DFT results

crystal; case; theory; remark; result
dissociation of adsorbed Ir(CH2CHCH2)3 into adsorbed Ir(CH2CHCH2)2(CH2CCH2) and H on CO-precovered Ir(211) (7.7 CO per nm²); slab area 1.82 × 10⁻¹⁴ cm² per cell; optB88-vdW//rev-vdW-DF2; the same calculation in rev-vdW-DF2 missed its lab check on clean surfaces' barriers; "activation energy from the adsorbed reactant 1.03 eV; coverage-induced shift of the transition-state energy from its clean-surface value, both relative to the gas phase 2.41 eV"
reaction Rh(Me-amd)(CO)2* → Rh(CH3NC(CH3)NCH2)(CO)2* + H* on Rh(111) precovered with 1.9 Me-amd per nm²; 1.57 nm² cell, Me-amd: N,N'-dimethylacetamidinate; RPBE//rev-vdW-DF2; -; "activation energy from the adsorbed reactant 1.22 eV; transition-state energy relative to the gas-phase reactant 1.21 eV"
fragmentation of surface-bound Ru(CO)5 into surface-bound Ru(CO)4 and CO on aluminum-terminated RuAl(100) with 14.9 predeposited aluminum atoms per square nanometer; slab area 1.61 × 10⁻¹⁴ cm² per cell; RPBE//rev-vdW-DF2; "an adsorbed state may be short-lived; the surface itself rearranges; the layer is metastable; further bonds break past the saddle"; activation energy from the adsorbed reactant 0.11 eV
the reaction Al(N(CH3)2)3Br* → Al(N(CH3)2)3* + Br* on Al-terminated D023-ZrAl3(110); -; optB88-vdW//rev-vdW-DF2; the same calculation in rev-vdW-DF2 missed its lab check; activation energy from the adsorbed reactant 0.64 eV
dissociation of adsorbed HCHO into CH2* and O* on Ru(0001) carrying 0.6 p-cymene per nm²; 1.59 nm² cell, cymene: p-cymene; rev-vdW-DF2; this method missed its lab check on clean surfaces' barriers; "activation energy from the adsorbed reactant 0.94 eV; reverse activation barrier from the separately adsorbed products 2.05 eV"
step Hf(N(CH3)2)(NH2)* → Hf(NH2)* + N(CH3)2* on the Hf/N-terminated HfN(100) surface; -; optB88-vdW//rev-vdW-DF2; the same calculation in rev-vdW-DF2 missed its lab check; activation energy from the adsorbed reactant 1.72 eV
reaction Al(dmap)I* → AlI* + dmap* on Al-terminated Ni2Al3(10-11); dmap: 1-dimethylamino-2-propoxide; RPBE//rev-vdW-DF2; DFT didn't follow the whole path; activation energy from the adsorbed reactant 0.74 eV
the reaction Co(iPr-amd)2* → Co(CH3CH(CH3)NC(CH2)NCH(CH3)CH3)(iPr-amd)* + H* on Co/Si-terminated CoSi2(110); iPr-amd: N,N'-diisopropylacetamidinate; r2SCAN+rVV10//rev-vdW-DF2; "the same calculation in rev-vdW-DF2 missed its lab check; may be bound too weakly, as this method favours another spin; the barrier may be far too high, as the path may not begin at the reactant's lowest pose"; "activation energy from the adsorbed reactant 0.20 eV; transition-state energy relative to the gas-phase reactant -2.18 eV"
the reaction Ni(tmeda)Cl2* → Ni(tmeda)Cl* + Cl* on Ni/Si-terminated NiSi(111) precovered with 2.6 Si per nm²; 1.54 nm² cell, tmeda: tetramethylethylenediamine; rev-vdW-DF2; "this method missed its lab check on clean surfaces' barriers; an adsorbed state may be short-lived; the surface itself rearranges; further bonds break past the saddle"; activation energy from the adsorbed reactant 0.19 eV
reaction Al(dmap)(CH3)2* → Al(CH3)2* + dmap* on Al/Cu-terminated θ-CuAl2(101); dmap: 1-dimethylamino-2-propoxide; r2SCAN+rVV10//rev-vdW-DF2; "the same calculation in rev-vdW-DF2 missed its lab check; DFT didn't follow the whole path"; "activation energy from the adsorbed reactant 0.92 eV; transition-state energy relative to the gas-phase reactant -0.76 eV"
reaction Si3H8* → SiH3SiHSiH3* + H* on Si-terminated C54-TiSi2(111) precovered with 3.9 (Cp) per nm²; slab area 1.82 × 10⁻¹⁴ cm² per cell; r2SCAN+rVV10//rev-vdW-DF2; "the same calculation in rev-vdW-DF2 missed its lab check on clean surfaces' barriers; it may split as it lands; the layer has a lower arrangement that the search missed; the surface itself rearranges; the layer rearranges into a higher form than its reference, and a lower one may exist; the barrier may be too low, as DFT didn't follow the whole path"; activation energy from the adsorbed reactant 2.19 eV
the reaction Mo(PhEt)2* → Mo(cyclo[C(CHCH3)CHCHCHCHCH])(PhEt)* + H* on Mo(321) precovered with 7.8 O per nm²; 1.67 nm² cell, PhEt: ethylbenzene; rev-vdW-DF2; "this method missed its lab check on clean surfaces' barriers; a pose with a barely broken bond is lower; an adsorbate's ring lies on the surface, and has nearly left its metal; an adsorbed state may be short-lived"; activation energy from the adsorbed reactant 0.54 eV
bond cleavage in adsorbed SiClI2 yielding SiI2* + Cl* on the Mo/Si termination of tetragonal MoSi2(110); -; optB88-vdW//rev-vdW-DF2; the same calculation in rev-vdW-DF2 missed its lab check; activation energy from the adsorbed reactant 0.49 eV